DFT results

C8H7F3O6PbS (space group P-1) by HSE06 => calculated minimum direct band gap 3.35 eV, calculated band gap including spin-orbit coupling 3.27 eV, calculated smallest same-k valence-to-conduction gap with SOC 3.33 eV